1. 3C-carborundum (F-43m), zinc replacing carbon (ZnC), charge +4, Zn relaxed off the site, like an interstitial beside a vacancy, no free-carrier scattering, 1e20 defects/cm³: HSE06 (partly with r2SCAN force constants) + T-matrix and Boltzmann transport (remark: the same calculation in r2SCAN missed its lab check on dopants that give free carriers; the defect's scattering is probably a little low; may not be converged in the phonon mesh; from a small supercell, whose images affect the defect strongly) lattice thermal conductivity at 300 K with defect scattering from force-constant changes only 211 W/m·K